According to revPBE, a neutral Si-on-C antisite (site 5 of 6) in SnSi5C6 [P3m1] (36-atom cell) has a calculated largest spacing between adjacent energy levels near the Fermi level of 0.781 eV and a calculated electronic gap between occupied and empty levels of 0.781 eV.